| compound | symmetry | system | functional | remark | result |
|---|---|---|---|---|---|
| 70° asymmetrical (1 -1 0)//(5 -1 -12) boundary in C11b-structured WSi2 | - | - | r²SCAN | not checked against measurements | grain-boundary energy γ_GB 1.82 J m⁻² |
| TiO2 (rutile, P4₂/mnm, clean (110) surface) | - | etch step *TiBr + HBr(g) → *TiBr-Br + H (on 1 O) (HBr splitting its H-Br bond; once the site has reacted with 1 HBr), simulation cell with a 1.15 nm² cross-section parallel to the surface | r2SCAN+rVV10 | sensitive to the slab's thickness; the saddle covers only a later part of the step | Bader atomic charge of the reacting titanium atom in the transition-state structure 2.32 e; Bader atomic charge of the reacting oxygen atom in the transition-state structure -1.24 e; Bader atomic charge of the reacting bromine atom in the transition-state structure -0.36 e; Bader atomic charge of the reacting hydrogen atom in the transition-state structure 0.32 e |
| Ni substituting for Si at the metastable form of the coincidence interface of Si-terminated NiSi2(111) with N-terminated TiN(111) | - | antisite in place of Si, 1.9 Å away from the interface plane, areal density one antisite per 0.88 nm², 7:12 cell matching, rotation angle 10.9°, TiN in-plane strains of -2.8% and -2.8% | r²SCAN | not checked against measurements; an idealized interface, with no sites tried inside the TiN; the clean interface may be only metastable | energy change on moving the solute from a substitutional site in bulk NiSi2 to the segregation site 0.61 eV |
| Ba-alloyed SrTiO3 perovskite with 4 Ba on the Sr sublattice per 8 formula units | - | one quasi-random cell, (111) film at +2% biaxial strain, space group Cc, pseudocubic axes a ≤ b ≤ c, single domain at 0 K and fixed strain | PBEsol | the same calculation in r2SCAN+rVV10 missed its lab check; for one orientation of the dopants; the cell is polar, so this may be a frozen ferroelectric's response; r2SCAN+rVV10 missed a lab check of how strain shifts anatase's soft mode; omits the quantum motion that keeps real SrTiO3 non-polar | induced out-of-plane polarisation at a field of 1 MV/cm, in the softer sense 5.11 μC cm⁻²; energy density ∫E dP on charging to 1 MV/cm in the softer of the two out-of-plane directions 2.55 J/cm³ |
| gas-phase EI fragmentation SeHI + e⁻ → [SeH]⁺ + I + 2e⁻ | - | - | CCSD(T)//ωB97X-D3(BJ) | not checked against measurements | thermodynamic threshold (T = 0 K) 11.41 eV |
| ordered Hf0.5Zr0.5O2 | Pc | substitutional carbon impurity at the oxygen site (C(O)), polar orthorhombic phase, Hf and Zr in alternate (001) planes, charge -1, spin 1/2, on the O site with 2 Hf and 2 Zr at a mean 2.19 Å, about C1 symmetry, nucleus: C with 2 Hf at 2.14 to 2.23 Å and 2 Zr at 2.19 to 2.21 Å, part of the defect and with the most spin | HSE06 | this charge is never the stable one | principal ¹³C hyperfine coupling constant of smallest magnitude -28.8 MHz; A(¹³C) principal value (second largest in magnitude) -29.9 MHz; A(¹³C) principal value (largest in magnitude) 145 MHz; core-polarization contribution to the ¹³C isotropic hyperfine coupling constant -67.9 MHz |
| Al2O3(0001) (α phase, clean surface) | - | surface Al atom (bonded to 3 O, and to N of the adsorbate; 0.6 Å above the adsorbate-free surface's top heavy atom; one of 2 alike) beside reacted SiMe2(NMe2)2 (split into C4H12NSi (on Al and O) and C2H6N (on Al)), coverage = 0.73/nm2 | r2SCAN+rVV10 | other products may be lower | d_min(Al–O) 1.72 Å; longest Al–O bond 1.91 Å; interatomic distance of the Al-N bond (substrate to adsorbate) 1.82 Å |
| the reaction CH2C(CH)OH* → CH2C(CH)O* + H* on Pt(111) | - | - | RPBE//rev-vdW-DF2 | - | barrier height from the adsorbed reactant to the transition state 0.90 eV |